Crystal	Space group	Case	Theory	Remark	Result
Si vacancy on the Lu/Si-terminated (001) surface of CrB-type LuSi	-	without surface reconstruction	RPBE + transition-state theory with r2SCAN vibrations	the same calculation in r2SCAN missed its lab check on pure metals' adatoms; this ideal face wouldn't be stable in equilibrium	lg D_defect (D in cm²/s, 300 °C, along [100]) -11.9; log10 of the surface mass-transport diffusivity δD (cm³/s) at 100 °C along [100], stoichiometric crystal -38.0; log10 of the surface mass-transport diffusivity δD (cm³/s) at 300 °C along [100], stoichiometric crystal -28.2; log10 of the surface mass-transport diffusivity δD (cm³/s) at 400 °C along [100], stoichiometric crystal -25.4
hafnium silicide HfSi₂	Cmcm, no. 63	missing Hf atom	PBEsol + transition-state theory with r2SCAN vibrations	the same calculation in r2SCAN missed its lab check on diffusion in compounds; a lower path may exist	log10 of the defect diffusion coefficient along the c axis in cm²/s at 300 °C -47.5
a Si dangling bond (backed by three N) with added Cl near the interface of SiO2 on Si3N4	-	6.8 Å into the amorphous Si3N4 from interface 1	DFT-r2SCAN	one site in one model; the site was built around H, so may be tight; a lower structure may be missing; not checked against measurements	reaction energy of passivation with Cl₂ as the atomic reservoir, E_F at midgap of amorphous Si₃N₄ (negative if exothermic) -1.30 eV; passivation reaction energy at the midgap Fermi level of amorphous Si₃N₄, HCl consumed and 1/2 H₂ formed (negative if exothermic) -0.33 eV
P21/c monoclinic phase of ZrO₂ with Co dopants at 3.12% of cation sites and charge-neutralizing O vacancies at 1.56% of sites	-	no applied stress, one SQS realization with cell contents Zr₃₁CoO₆₃	DFT-PBEsol	not checked against measurements	average high-frequency dielectric constant ε_∞ 5.32
amorphous SiO2 with 4.1 OH per nm²	-	reaction [CHO2]* + Ru(EtCp)2 → EtCp* + [CHO2]Ru(EtCp) (Ru(EtCp)2 = bis(ethylcyclopentadienyl)ruthenium) at a full inhibitor layer of HCOOH (bound by HCOOH + OH* → CHO2* + H2O; 4.1 per nm²), less one molecule per cell,, 1.45 nm² cell, gas at 10 Pa	transition-state theory on rev-vdW-DF2//r2SCAN+rVV10	not checked against measurements; from a constrained structure, not a true saddle; one patch of a glass that a learned potential made; the constraint may raise the top; the slab has a lower form; with estimated vibrations	base-10 logarithm of the unimolecular rate constant from the adsorbed state in s⁻¹ at 250 °C -22.4
polar Pca2₁ phase of ZrO₂ with 12.5 cat.% Ga and compensating vacancies on 3.12% of O sites	-	(001) film with ε_xx = ε_yy = 0% in the film plane, one quasirandom Zr₂₈Ga₄O₆₂ supercell, monodomain, index 1 for the long axis, index 3 for the polarization direction relative to fluorite	DFT-r2SCAN	not checked against measurements; the polar phase is strongly distorted	33 component of the piezoelectric stress tensor e -1.07 C m⁻²; 31 component of the piezoelectric stress tensor e 0.44 C m⁻²; 32 component of the piezoelectric stress tensor e -2.36 C m⁻²; 15 component of the piezoelectric stress tensor e -0.09 C m⁻²; 24 component of the piezoelectric stress tensor e 0.86 C m⁻²
alpha-Al2O3	R-3c	Nb on Al's site, charge +2, no free-carrier scattering, 1e20 defects/cm³	HSE06 (partly with r2SCAN force constants) + T-matrix and Boltzmann transport	the same calculation in r2SCAN missed its lab check on dopants that give free carriers	average phonon-defect scattering rate at 2 THz due to the mass difference only 0.55 ns⁻¹; average phonon-defect scattering rate at 3 THz due to the mass difference only 4.2 ns⁻¹; average phonon-defect scattering rate at 4 THz due to the mass difference only 27 ns⁻¹; average phonon-defect scattering rate at 6 THz due to the mass difference only 200 ns⁻¹; average phonon-defect scattering rate at 8 THz due to the mass difference only 81 ns⁻¹; average phonon-defect scattering rate at 12 THz due to the mass difference only 40 ns⁻¹
(001)-(2×1) surface of Si, clean away from the reaction site	-	reaction BH* → B* + H* (decomposition of an adsorbed fragment; the group's H moves to a surface Si atom that is two bonds from its site) bridging the two atoms of one dimer (Si and Si), 2.36 nm² simulation cell	r2SCAN+rVV10	-	H-Si bond length of the newly formed bond in the product 1.49 angstrom
(0001) face of ruthenium with 25% of its hcp hollows filled by oxygen in a 2×2 superstructure	-	Ru atom (in O2Ru; bonded to 2 O, and to 2 Ru of the surface) of reacted RuO4 (split into O2Ru (on Ru) and 2 × O (on Ru)), adsorbed at an areal density of 0.99/nm²	RPBE ΔSCF on r2SCAN+rVV10 geometries	its lab check passed, but had no case like this; other products may be lower; less sure for a transition metal in a compound	Ru 3d5/2 core-level binding energy (CLBE, Fermi-level reference, aligned to one measured peak) 281.02 eV; ΔBE(Ru 3d5/2) vs. the substrate peak 1.03 eV
rutile TiO₂	P4₂/mnm, no. 136	Ag on the Ti site, total magnetic moment 0 μB for q = +1 and 1 μB for q = 0	DD-r2SCAN	the same atoms are lower as another defect; depends on the cell's size	charge-state transition level (1+/0) referenced to the VBM 0.73 eV; charge-state transition level (1+/0) under the CBM 2.74 eV
β-Si3N4(0001) with 6.0 OH and 6.0 NH per nm²	-	F atom (bonded to N of the surface; accepting an H bond from O) of reacted F2 (split into HF (with H from the slab, with no bond to the surface) and F (on N)), coverage 0.67 per nm²	r2SCAN ΔSCF on r2SCAN+rVV10 geometries	its lab check passed, but had no case like this; the surface is metastable, as it has a lower form; other products may be lower; less sure, as electrons probably drifted into a level that the hole pulls down	binding energy E_b of the fluorine 1s level with respect to the vacuum level of the surface without adsorbates (calibrated to one measured line) 691.81 eV
N(CH₃)₃ on the (111) surface of iridium	-	-	rev-vdW-DF2	this method missed its lab check on binding energies	ΔG_ads (harmonic approximation, 200 °C, 10 Pa) -0.08 eV; ΔG_ads (harmonic approximation, 300 °C, 10 Pa) 0.18 eV; ΔG_ads (harmonic approximation, 400 °C, 10 Pa) 0.45 eV
tungsten silicide WSi₂	I4/mmm, no. 139	randomly distributed W_Si substitutional defects, 5% of Si sites, equivalent to 3.2 per 100 total lattice sites, no thermal vibrations, isotropic average	PBEsol + Kubo-Greenwood	not checked against measurements; the host has few or slow carriers, so it may be off severalfold; spin-orbit coupling, which is left out, would probably raise it	residual resistivity ρ_0 276 μΩ-cm; residual resistivity per unit defect concentration 87 μΩ cm per % of sites
titanium nitride TiN	Fm3̄m, no. 225	Ni diffusion by exchange with a vacancy, occupying the N lattice site, associated with a missing N atom	optB86b-vdW on r2SCAN geometries	not checked against measurements	solute–vacancy binding energy (positive = attractive) 0.03 eV
freestanding (100)-oriented antipolar Pbca Hf₀.₅Zr₀.₅O₂ thin film with a thickness of 4 cation layers	-	indices defined for lattice constants 10.0, 5.2, 5.1 Å, hafnium and zirconium occupying alternate planes, nothing adsorbed	r2SCAN+rVV10	not checked against measurements; the k-mesh can miss a band edge	electron affinity from the bulk CBM, averaged over both surfaces 3.35 eV
A7 P	-	r²SCAN geometry	LAK + Boltzmann transport with a constant mean free path	not checked against measurements; without dispersion, so weakly bound layers or chains may lie too far apart	Δρ_⊥/ρ_0 (orbital, averaged over three axes, Bλ = 100 T·nm) 3.1 %; Δρ_⊥/ρ_0 (orbital, averaged over three axes, Bλ = 1000 T·nm) 91 %; three-axis-averaged longitudinal orbital magnetoresistance at Bλ = 100 T·nm 1.4 %; three-axis-averaged longitudinal orbital magnetoresistance at Bλ = 1000 T·nm 33 %